surface reaction Al(N(CH3)2)2I(ads) → Al(N(CH3)2)I(ads) + N(CH3)2(ads) on Al3Sc(111) with mixed Al/Sc termination; harmonic transition-state theory on r²SCAN+rVV10//rev-vdW-DF2 (remark: the same calculation in rev-vdW-DF2 missed its lab check on barriers); log₁₀ of the forward rate constant k_f (s⁻¹) at 200 °C: 6.3; log₁₀ of the forward rate constant k_f (s⁻¹) at 300 °C: 7.5; log₁₀ of the forward rate constant k_f (s⁻¹) at 400 °C: 8.4; log₁₀(k_−1/s⁻¹), reverse step, per site with θ = 1 for each reacting adsorbate, T = 300 °C: 7.2; log10 of the reaction probability per gas-surface collision at 300 °C: 0.0
elementary step CCHCHCO* + * → CHCHC* + CO* on Ru(0001); harmonic transition-state theory on optB88-vdW//rev-vdW-DF2 (remark: the same calculation in rev-vdW-DF2 missed its lab check on barriers; the saddle is mainly another motion than the bond's breaking); log₁₀ of the forward rate constant k_f (s⁻¹) at 200 °C: 5.5; log₁₀ of the forward rate constant k_f (s⁻¹) at 300 °C: 6.9; log₁₀ of the forward rate constant k_f (s⁻¹) at 400 °C: 7.8; log₁₀(k_−1/s⁻¹), reverse step, per site with θ = 1 for each reacting adsorbate, T = 300 °C: 2.1
bond scission of adsorbed CH2C(CH2)N that gives CH2CN* and CH2* on the Si-terminated (111) surface of CoSi2; harmonic transition-state theory on r²SCAN+rVV10//rev-vdW-DF2 (remark: the same calculation in rev-vdW-DF2 missed its lab check on barriers); log₁₀ of the forward rate constant k_f (s⁻¹) at 200 °C: -3.9; log₁₀ of the forward rate constant k_f (s⁻¹) at 300 °C: -0.8; log₁₀ of the forward rate constant k_f (s⁻¹) at 400 °C: 1.4; log₁₀(k_−1/s⁻¹), reverse step, per site with θ = 1 for each reacting adsorbate, T = 300 °C: 4.0
H2O + I → HI + OH reaction with all species adsorbed on Ir(111); harmonic transition-state theory on rev-vdW-DF2 (remark: this method missed its lab check on barriers); log₁₀(k_1/s⁻¹), forward step, per site with θ = 1 for each adsorbed reactant, T = 200 °C: -8.9; log₁₀(k_1/s⁻¹), forward step, per site with θ = 1 for each adsorbed reactant, T = 300 °C: -5.2; log₁₀(k_1/s⁻¹), forward step, per site with θ = 1 for each adsorbed reactant, T = 400 °C: -2.7; log₁₀(k_−1/s⁻¹), reverse step, per site with θ = 1 for each reacting adsorbate, T = 300 °C: 11.7
elementary step Rh(CH2CHCH)(CO)2* + * → Rh(CO)2* + CH2CHCH* on Rh(111); harmonic transition-state theory on r²SCAN+rVV10//rev-vdW-DF2 (remark: the same calculation in rev-vdW-DF2 missed its lab check on barriers; DFT didn't follow the whole path; the slab's lower magnetic state isn't used); log₁₀ of the forward rate constant k_f (s⁻¹) at 200 °C: 6.9; log₁₀ of the forward rate constant k_f (s⁻¹) at 300 °C: 8.0; log₁₀ of the forward rate constant k_f (s⁻¹) at 400 °C: 8.8; log₁₀(k_−1/s⁻¹), reverse step, per site with θ = 1 for each reacting adsorbate, T = 300 °C: 8.1
the reaction CH2C* + O* → CHC* + OH* on Mo(321); harmonic transition-state theory on r²SCAN+rVV10//rev-vdW-DF2 (remark: the same calculation in rev-vdW-DF2 missed its lab check on barriers); log₁₀(k_1/s⁻¹), forward step, per site with θ = 1 for each adsorbed reactant, T = 200 °C: 0.2; log₁₀(k_1/s⁻¹), forward step, per site with θ = 1 for each adsorbed reactant, T = 300 °C: 2.5; log₁₀(k_1/s⁻¹), forward step, per site with θ = 1 for each adsorbed reactant, T = 400 °C: 4.2; log₁₀(k_−1/s⁻¹), reverse step, per site with θ = 1 for each reacting adsorbate, T = 300 °C: 2.5
the reaction Mo(CH3C(CH2)(CH3)N)* → Mo* + CH3C(CH2)(CH3)N* on Mo/Si-terminated tetragonal MoSi2(110); harmonic transition-state theory on r²SCAN+rVV10//rev-vdW-DF2 (remark: the same calculation in rev-vdW-DF2 missed its lab check on barriers; the saddle has no imaginary mode on a rigid slab); log₁₀ of the forward rate constant k_f (s⁻¹) at 200 °C: 1.4; log₁₀ of the forward rate constant k_f (s⁻¹) at 300 °C: 3.4; log₁₀ of the forward rate constant k_f (s⁻¹) at 400 °C: 4.8; log₁₀(k_−1/s⁻¹), reverse step, per site with θ = 1 for each reacting adsorbate, T = 300 °C: 4.4
reaction Ti(CH3CH(CH3)O)4* → Ti(CH3CH(CH3)O)3(CH3C(CH3)O)* + H* on Al-terminated γ-TiAl(110); harmonic transition-state theory on rev-vdW-DF2 (remark: this method missed its lab check on barriers); log₁₀ of the forward rate constant k_f (s⁻¹) at 200 °C: -1.4; log₁₀ of the forward rate constant k_f (s⁻¹) at 300 °C: 1.3; log₁₀ of the forward rate constant k_f (s⁻¹) at 400 °C: 3.2; log₁₀(k_−1/s⁻¹), reverse step, per site with θ = 1 for each reacting adsorbate, T = 300 °C: 2.3; log10 of the reaction probability per gas-surface collision at 300 °C: 0.0
SiH2F* ⟶ SiH2* + F* at the Si-terminated (011) facet of IrSi (lattice constants b < a < c); harmonic transition-state theory on rev-vdW-DF2 (remark: this method missed its lab check on barriers; the saddle has no imaginary mode on a rigid slab); log₁₀ of the forward rate constant k_f (s⁻¹) at 200 °C: 9.2; log₁₀ of the forward rate constant k_f (s⁻¹) at 300 °C: 9.8; log₁₀ of the forward rate constant k_f (s⁻¹) at 400 °C: 10.2; log₁₀(k_−1/s⁻¹), reverse step, per site with θ = 1 for each reacting adsorbate, T = 300 °C: 7.0
reaction Al(CH3)3* → Al(CH3)2* + CH3* on Al-terminated RuAl(100) precovered with 2.8 CH3 per nm², surface cell area 1.07 nm²; harmonic transition-state theory on r²SCAN+rVV10//rev-vdW-DF2 (remark: the same calculation in rev-vdW-DF2 missed its lab check on clean surfaces' barriers; may be too fast, as any rise to the separated fragments isn't counted); log₁₀ of the forward rate constant k_f (s⁻¹) at 200 °C: 1.5; log₁₀ of the forward rate constant k_f (s⁻¹) at 300 °C: 3.6; log₁₀ of the forward rate constant k_f (s⁻¹) at 400 °C: 5.1; decadic logarithm of the reactive sticking coefficient at 300 °C in the absence of blocking by the layer: -0.2
*CH3N(CH2)CH3 → *CH3N(CH2)CH2 + *H over Pt(111); harmonic transition-state theory on optB88-vdW//rev-vdW-DF2 (remark: the same calculation in rev-vdW-DF2 missed its lab check on barriers); log₁₀ of the forward rate constant k_f (s⁻¹) at 200 °C: 8.4; log₁₀ of the forward rate constant k_f (s⁻¹) at 300 °C: 9.5; log₁₀ of the forward rate constant k_f (s⁻¹) at 400 °C: 10.3; log₁₀(k_−1/s⁻¹), reverse step, per site with θ = 1 for each reacting adsorbate, T = 300 °C: 8.5
*CH2CHO → *CHCHO + *H over Cu(111); harmonic transition-state theory on optB88-vdW//rev-vdW-DF2 (remark: the same calculation in rev-vdW-DF2 missed its lab check on barriers); log₁₀ of the forward rate constant k_f (s⁻¹) at 200 °C: 1.6; log₁₀ of the forward rate constant k_f (s⁻¹) at 300 °C: 3.6; log₁₀ of the forward rate constant k_f (s⁻¹) at 400 °C: 5.0; log₁₀(k_−1/s⁻¹), reverse step, per site with θ = 1 for each reacting adsorbate, T = 300 °C: 6.6
reaction NiCp(NO)* + H* → Ni(NO)* + CpH* on Si-terminated NiSi2(111); harmonic transition-state theory on r²SCAN+rVV10//rev-vdW-DF2 (remark: the same calculation in rev-vdW-DF2 missed its lab check on barriers; a much lower path may exist); log₁₀(k_1/s⁻¹), forward step, per site with θ = 1 for each adsorbed reactant, T = 200 °C: -4.9; log₁₀(k_1/s⁻¹), forward step, per site with θ = 1 for each adsorbed reactant, T = 300 °C: -1.5; log₁₀(k_1/s⁻¹), forward step, per site with θ = 1 for each adsorbed reactant, T = 400 °C: 0.9; log₁₀(k_−1/s⁻¹), reverse step, per site with θ = 1 for each reacting adsorbate, T = 300 °C: -2.6
dissociative step AlH → Al + H with all species adsorbed on Al/Co-terminated CoAl(110); harmonic transition-state theory on rev-vdW-DF2 (remark: this method missed its lab check on barriers); log₁₀ of the forward rate constant k_f (s⁻¹) at 200 °C: 11.8; log₁₀ of the forward rate constant k_f (s⁻¹) at 300 °C: 12.1; log₁₀ of the forward rate constant k_f (s⁻¹) at 400 °C: 12.3; log₁₀(k_−1/s⁻¹), reverse step, per site with θ = 1 for each reacting adsorbate, T = 300 °C: 10.0
transfer of one iodine atom from adsorbed MoNI to the Mo/N-terminated β-Mo2N(001) surface to leave adsorbed MoN; harmonic transition-state theory on optB88-vdW//rev-vdW-DF2 (remark: the same calculation in rev-vdW-DF2 missed its lab check on barriers); log₁₀ of the forward rate constant k_f (s⁻¹) at 200 °C: 10.0; log₁₀ of the forward rate constant k_f (s⁻¹) at 300 °C: 10.4; log₁₀ of the forward rate constant k_f (s⁻¹) at 400 °C: 10.7; log₁₀(k_−1/s⁻¹), reverse step, per site with θ = 1 for each reacting adsorbate, T = 300 °C: 11.5
bond scission of adsorbed CH2NH that gives CH2* and NH* on the Si-terminated (110) surface of Mo3Si; harmonic transition-state theory on r²SCAN+rVV10//rev-vdW-DF2 (remark: the same calculation in rev-vdW-DF2 missed its lab check on barriers); log₁₀ of the forward rate constant k_f (s⁻¹) at 200 °C: -1.7; log₁₀ of the forward rate constant k_f (s⁻¹) at 300 °C: 1.0; log₁₀ of the forward rate constant k_f (s⁻¹) at 400 °C: 2.9; log₁₀(k_−1/s⁻¹), reverse step, per site with θ = 1 for each reacting adsorbate, T = 300 °C: -1.9; log10 of the reaction probability per gas-surface collision at 300 °C: -1.9
the reaction Ni(CH2CHCH2)* → Ni(CH2CHCH)* + H* on Al/Ni-terminated NiAl(110) precovered with 12.8 Al per nm², 0.94 nm² cell; harmonic transition-state theory on RPBE//rev-vdW-DF2 (remark: the barrier may be too high, as the path starts above the reactants' lowest state; the surface itself rearranges; the barrier may be too low, as DFT didn't follow the whole path); log₁₀ of the forward rate constant k_f (s⁻¹) at 200 °C: -10.6; log₁₀ of the forward rate constant k_f (s⁻¹) at 300 °C: -6.7; log₁₀ of the forward rate constant k_f (s⁻¹) at 400 °C: -3.9; log₁₀(k_−1/s⁻¹), reverse step, per site with θ = 1 for each reacting adsorbate, T = 300 °C: 3.5
reaction Ta(C2H5)Cl4* + H* → TaCl4* + C2H6* on Al-terminated Al3Ta(110); harmonic transition-state theory on rev-vdW-DF2 (remark: this method missed its lab check on barriers; a lower minimum lies just before the saddle); log₁₀(k_1/s⁻¹), forward step, per site with θ = 1 for each adsorbed reactant, T = 200 °C: 9.8; log₁₀(k_1/s⁻¹), forward step, per site with θ = 1 for each adsorbed reactant, T = 300 °C: 10.3; log₁₀(k_1/s⁻¹), forward step, per site with θ = 1 for each adsorbed reactant, T = 400 °C: 10.7
*CH3C(NH)NH2 → *CH3C(N)NH2 + *H over Co(0001); harmonic transition-state theory on optB88-vdW//rev-vdW-DF2 (remark: the same calculation in rev-vdW-DF2 missed its lab check on barriers); log₁₀ of the forward rate constant k_f (s⁻¹) at 200 °C: 6.1; log₁₀ of the forward rate constant k_f (s⁻¹) at 300 °C: 7.4; log₁₀ of the forward rate constant k_f (s⁻¹) at 400 °C: 8.3; log₁₀(k_−1/s⁻¹), reverse step, per site with θ = 1 for each reacting adsorbate, T = 300 °C: -0.6; log10 of the reaction probability per gas-surface collision at 300 °C: 0.0
the reaction Ir(CH2CHCH2)* + H* → Ir* + CH3CHCH2* on Al/Ir-terminated IrAl(110); harmonic transition-state theory on optB88-vdW//rev-vdW-DF2 (remark: the same calculation in rev-vdW-DF2 missed its lab check on barriers; a much lower path may exist); log₁₀(k_1/s⁻¹), forward step, per site with θ = 1 for each adsorbed reactant, T = 200 °C: -2.8; log₁₀(k_1/s⁻¹), forward step, per site with θ = 1 for each adsorbed reactant, T = 300 °C: -0.2; log₁₀(k_1/s⁻¹), forward step, per site with θ = 1 for each adsorbed reactant, T = 400 °C: 1.6; log₁₀(k_−1/s⁻¹), reverse step, per site with θ = 1 for each reacting adsorbate, T = 300 °C: 7.8
reaction MeCpH* → (MeCp)* + H* on Si-terminated PtSi(011) (axes b < a < c), MeCpH: 1-methylcyclopentadiene; harmonic transition-state theory on optB88-vdW//rev-vdW-DF2 (remark: the same calculation in rev-vdW-DF2 missed its lab check on barriers); log₁₀ of the forward rate constant k_f (s⁻¹) at 200 °C: 2.3; log₁₀ of the forward rate constant k_f (s⁻¹) at 300 °C: 4.4; log₁₀ of the forward rate constant k_f (s⁻¹) at 400 °C: 6.0; log₁₀(k_−1/s⁻¹), reverse step, per site with θ = 1 for each reacting adsorbate, T = 300 °C: 4.9; log10 of the reaction probability per gas-surface collision at 300 °C: 0.0
SiH3Br(a) → SiH3(a) + Br(a) on the Si-terminated (10-12) face of NbSi2; harmonic transition-state theory on rev-vdW-DF2 (remark: this method missed its lab check on barriers; it probably has a faster way to split); log₁₀ of the forward rate constant k_f (s⁻¹) at 200 °C: 11.5; log₁₀ of the forward rate constant k_f (s⁻¹) at 300 °C: 11.7; log₁₀ of the forward rate constant k_f (s⁻¹) at 400 °C: 11.8; log₁₀(k_−1/s⁻¹), reverse step, per site with θ = 1 for each reacting adsorbate, T = 300 °C: 5.3; log10 of the reaction probability per gas-surface collision at 300 °C: 0.0
cyclo[CH(SiH2)CHCHCHCH](ads) → cyclo[CH(SiH)CHCHCHCH](ads) + H(ads) over Si-terminated TaSi2 (10-12); harmonic transition-state theory on rev-vdW-DF2 (remark: this method missed its lab check on barriers); log₁₀ of the forward rate constant k_f (s⁻¹) at 200 °C: 5.6; log₁₀ of the forward rate constant k_f (s⁻¹) at 300 °C: 6.9; log₁₀ of the forward rate constant k_f (s⁻¹) at 400 °C: 7.9; log₁₀(k_−1/s⁻¹), reverse step, per site with θ = 1 for each reacting adsorbate, T = 300 °C: 6.8
reaction cyclo[C(CH3)CH2CH2CH2CH2]* → cyclo[C(CH3)CH2CH2CH2CH]* + H* on Si-terminated ZrSi2(021) (axes c < a < b); harmonic transition-state theory on RPBE//rev-vdW-DF2; log₁₀ of the forward rate constant k_f (s⁻¹) at 200 °C: -2.2; log₁₀ of the forward rate constant k_f (s⁻¹) at 300 °C: 0.3; log₁₀ of the forward rate constant k_f (s⁻¹) at 400 °C: 2.1; log₁₀(k_−1/s⁻¹), reverse step, per site with θ = 1 for each reacting adsorbate, T = 300 °C: 1.7
reaction Ni(CH3N(CH3)CH2C(CH3)O)(dmap)* → Ni(dmap)* + CH3N(CH3)CH2C(CH3)O* on Ni/Si-terminated NiSi(111), dmap: 1-dimethylamino-2-propoxide; harmonic transition-state theory on optB88-vdW//rev-vdW-DF2 (remark: the same calculation in rev-vdW-DF2 missed its lab check on barriers; the saddle has no imaginary mode on a rigid slab; the surface itself rearranges; further bonds break past the saddle); log₁₀ of the forward rate constant k_f (s⁻¹) at 200 °C: 9.8; log₁₀ of the forward rate constant k_f (s⁻¹) at 300 °C: 10.5; log₁₀ of the forward rate constant k_f (s⁻¹) at 400 °C: 11.0; log₁₀(k_−1/s⁻¹), reverse step, per site with θ = 1 for each reacting adsorbate, T = 300 °C: -4.6
*SiF2I → *SiF2 + *I on C54-TiSi2(111) (Si-terminated); harmonic transition-state theory on rev-vdW-DF2 (remark: this method missed its lab check on barriers); log₁₀ of the forward rate constant k_f (s⁻¹) at 200 °C: 11.4; log₁₀ of the forward rate constant k_f (s⁻¹) at 300 °C: 11.5; log₁₀ of the forward rate constant k_f (s⁻¹) at 400 °C: 11.7; log₁₀(k_−1/s⁻¹), reverse step, per site with θ = 1 for each reacting adsorbate, T = 300 °C: 10.3
the reaction CH3O* → HCHO* + H* on W(110); harmonic transition-state theory on rev-vdW-DF2 (remark: this method missed its lab check on barriers); log₁₀ of the forward rate constant k_f (s⁻¹) at 200 °C: 5.1; log₁₀ of the forward rate constant k_f (s⁻¹) at 300 °C: 6.4; log₁₀ of the forward rate constant k_f (s⁻¹) at 400 °C: 7.3; log₁₀(k_−1/s⁻¹), reverse step, per site with θ = 1 for each reacting adsorbate, T = 300 °C: 2.1
ring-opening step cyclo[C(CH2CH3)(O)CHCHCHCH]* -> CH3CH2C(O)CHCHCHCH* on the Ni(111) surface; harmonic transition-state theory on RPBE//rev-vdW-DF2; log₁₀ of the forward rate constant k_f (s⁻¹) at 200 °C: 5.8; log₁₀ of the forward rate constant k_f (s⁻¹) at 300 °C: 7.1; log₁₀ of the forward rate constant k_f (s⁻¹) at 400 °C: 8.0; log10 of the reverse rate coefficient in s⁻¹ at 300 °C: 5.1
reaction Cu(P(CH3)3)(acac)* → Cu(CH3C(O)CHC(CH2)O)(P(CH3)3)* + H* on Al-terminated θ-CuAl2(001), acac: acetylacetonate; harmonic transition-state theory on RPBE//rev-vdW-DF2 (remark: a bond is so stretched that an adsorbate may be little more than its pieces; a reactant or product has no intact minimum); log₁₀ of the forward rate constant k_f (s⁻¹) at 200 °C: -3.8; log₁₀ of the forward rate constant k_f (s⁻¹) at 300 °C: -0.8; log₁₀ of the forward rate constant k_f (s⁻¹) at 400 °C: 1.3
CHNH* → CH* + NH* on the N-terminated ε-TaN(10-11) surface; harmonic transition-state theory on RPBE//rev-vdW-DF2; log₁₀ of the forward rate constant k_f (s⁻¹) at 200 °C: -4.3; log₁₀ of the forward rate constant k_f (s⁻¹) at 300 °C: -1.2; log₁₀ of the forward rate constant k_f (s⁻¹) at 400 °C: 1.0; log₁₀(k_−1/s⁻¹), reverse step, per site with θ = 1 for each reacting adsorbate, T = 300 °C: -10.7